Simulation summary

Q: What does r2SCAN give for Zr2V3Ni (P63/mmc)?
A: The maximum on-site magnetic moment is 0.80 Bohr magnetons, the μ_0M_s is 0.00 T, the magnitude of the spin polarization at the Fermi level is 0.00 % and the E(lowest non-FM order) − E(FM) is -12 meV per magnetic atom.

Q: What does r2SCAN+rVV10, from the optical spectrum give for HgSn2As2 (R-3m)?
A: The free-carrier plasma energy is 5.51 eV.

Task: estimate the r2SCAN result for the (001) surface of CaNdMgTaO6 (Pc).
Answer: surface energy 1.4 J/m2

Task: estimate the r2SCAN result for Sr2NiIr2 (Immm).
Answer: elastic shear modulus 40 GPa and Young's modulus (Y) 105 GPa

Q: What does r2SCAN give for Ge3Te4 (Fd-3m)?
A: The density ρ is 5.62 g cm⁻³, the energy relative to competing phases is 117 meV/atom, the crystal binding energy relative to isolated atoms is 2.90 eV atom⁻¹ and the DOS at E_F is 0.29 per eV per atom.

Task: estimate the at 0 K, r2SCAN result for ordered Cd0.8Zn0.2Se (R3m).
Answer: max. clamped EO coefficient r_ij 4.93 pm/V, n³r^S/ε in the optimum orientation (ε ∥ applied field) 8.40 pm/V and maximum clamped electro-optic figure of merit n³r 83.6 pm/V

Task: estimate the HSE06 result for BaZn2(PO4)2 (P21/c).
Answer: calculated band-gap energy 6.1 eV

Q: What does a model fitted to full electron-phonon transport (PBEsol, on bands fitted to HSE06's, with spin-orbit coupling) give for Al5As3Se3 (Pmm2)?
A: The peak directionally averaged thermoelectric power factor for holes, predicted by a model fit to full matrix elements is 2.5 μW/(cm K²).

Q: What does phonons alone in PBEsol, with the spins held in order, at 300 K give for FeNi4 (I4/m)?
A: The resistivity due to electron-phonon scattering at 300 K is 2.26 μΩ cm and the phonon-limited electron mean free path at 300 K is 67.1 nm.
Experiment gives FeNi4 (Fm-3m) a resistivity of 16 μΩ cm.

Task: estimate the Meep, on r2SCAN+rVV10 with the gap of HSE06 result for CdZnSb2 (P212121) (gap: HSE06).
Answer: two-pitch best-focus delta of the mask 14.6 nm and image contrast of the mask's dense lines 92.3 %

Task: estimate the r2SCAN result for τ-boride Mo2Co21B6.
Answer: density ρ 8.81 g cm⁻³, energy relative to competing phases 31 meV/atom, crystal binding energy relative to isolated atoms 5.22 eV atom⁻¹ and DOS at E_F 0.76 per eV per atom

Task: estimate the r2SCAN's bands fitted to HSE06's (with spin-orbit coupling) result for Ca6Sn2NF (Fm-3m) (temperature: 600, bands: hse06, carriers: holes, doping: 19).
Answer: energy gap E_g of the band structure used, at the HSE06+SOC level 0.51 eV

Q: What does r2SCAN give for La7Rh5 (Cm)?
A: The volume is 28 Å3/atom.

Task: estimate the r2SCAN result for LiLa5Si4ON10 (P1).
Answer: elastic shear modulus 77 GPa and Young's modulus (Y) 196 GPa

Q: What does r2SCAN give for the (10-12) surface of ScHf (P-6m2)?
A: The surface energy is 1.7 J/m2.

Task: estimate the PBEsol result for La2YSb2 (P4/mbm).
Answer: net magnetic moment μ 0.0 μ_B/atom

Q: What does r2SCAN give for KNaGdTaO5 (P4/nmm)?
A: The formation energy from the elements is -3.0 eV atom⁻¹.

Q: What does r2SCAN+rVV10 give for Bi2Si3O9 (P63/m)?
A: The formation energy from the elements is -2.5 eV atom⁻¹.

Task: estimate the r2SCAN result for Y3Co2Ge7 (Cmmm).
Answer: density ρ 6.82 g cm⁻³, energy relative to competing phases 22 meV/atom, crystal binding energy relative to isolated atoms 4.66 eV atom⁻¹ and DOS at E_F 0.49 per eV per atom

Task: estimate the r2SCAN, from the Fermi surface result for Zr2AlN (P63/mmc).
Answer: average plasma frequency 4.11 eV

Task: estimate the r2SCAN result for Y3AlS6 (Pnnm).
Answer: lattice thermal conductivity along the most conductive direction at 300 K (BTE, r2SCAN) 1.73 W m⁻¹ K⁻¹

Task: estimate the optB86b-vdW result for MoTeS (P-3m1).
Answer: formation energy from the elements -0.5 eV atom⁻¹

Q: What does r2SCAN+rVV10 give for AgCd2GaTe4 (Cm)?
A: The volume is 32 Å3/atom.

Task: estimate the r2SCAN result for ordered Mg0.5Cd0.5GeP2 (I-4).
Answer: clamped-ion permittivity ε_∞ computed with the r2SCAN functional 9.51

Task: estimate the r2SCAN, intrinsic part, bands filled at 300 K result for Pd3Te2 (Cmcm).
Answer: unconventional spin Hall conductivity (r²SCAN, spin polarisation along the spin flow) 81 ħ/e S/cm and intrinsic spin Hall conductivity calculated with r²SCAN 187 ħ/e S/cm

Task: estimate the r2SCAN result for In5Se5Br (Pmn21).
Answer: κ_L along a at 300 K (BTE, r2SCAN) 0.63 W m⁻¹ K⁻¹, component of the lattice thermal conductivity tensor along b at 300 K (DFT-r2SCAN, BTE) 0.37 W m⁻¹ K⁻¹, κ_ph ∥ c (300 K, BTE, r2SCAN) 0.30 W m⁻¹ K⁻¹, cutoff MFP giving half of the total lattice thermal conductivity at 300 K by the BTE with the r2SCAN meta-GGA 3.5 nm, direction-averaged phonon thermal conductivity of the isotopically pure crystal at 300 K from the Boltzmann transport equation with r2SCAN 0.43 W m⁻¹ K⁻¹ and relative weight of four-phonon processes in the scattering of heat-conducting phonons at 300 K (r2SCAN Boltzmann transport) 22.0 %

Q: What does a calculation of effective masses (r2SCAN on HSE06's structure, without spin-orbit coupling) give for KInAl2Te4 (I422)?
A: The VB1–VB2 splitting at the VBM is 0.10 eV.

Q: What does r2SCAN+rVV10 give for Hf(CN2)2 (hafnium carbodiimide) (Pbcn)?
A: The maximum acousto-optical figure of merit n⁶p²/(ρv³) for longitudinal sound waves is 18.93 10⁻¹⁵ s³/kg and the max. Brillouin FOM (n⁷p²/ρv) is 487.5 10⁻⁹ m² s/kg.

Q: What does r2SCAN give for Na2SrSn4 (C2/c)?
A: The calculated band-gap energy is 0.0 eV.

Q: What does HSE06 give for InSbS4 (P2/m)?
A: The calculated band-gap energy is 1.1 eV.

Task: estimate the DD-r2SCANH with spin-orbit coupling result for Cu2C6N5H4Br (Cc).
Answer: energy by which the lowest direct gap exceeds the band gap with the DD-r2SCANH functional 0.17 eV

Q: What does r2SCAN+rVV10 give for the ordered Sn0.5Ge0.5Te (110) surface (Pm)?
A: The surface energy is 0.3 J/m2.